First-principles data

| Crystal | Case | Theory | Remark | ΔE(free molecule + empty glass → pre-reaction complex) [eV] |
|---|---|---|---|---|
| Si₂₇C₁₈O₄₅H₅₄ supercell representing low-k OSG (SiCOH) with 2 terminal methyls per 3 Si | reaction Si-O + H2S → Si-SH + H-O of one molecule with one Si-O bond, at one 1.62 Å bond picked as typical, with the attacked Si bonded to 4 O, and the leaving O to 2 Si at an angle of 139° to the bond | r2SCAN on r2SCAN+rVV10 geometries | not checked against measurements; the glass is a bond-switching model | -0.12 |
| amorphous SiCN:H dielectric whose H atomic fraction is 39% (represented by Si₃₆N₂₂C₂₈H₅₄) | reaction Si-N + HBr → Si-Br + H-N of one molecule with one Si-N bond, at one 1.79 Å bond picked for a low product, with the attacked Si bonded to 4 N, and the leaving N to 3 Si at angles of 112° and 127° to the bond | r2SCAN+rVV10 | not checked against measurements; the glass is a bond-switching model | -0.38 |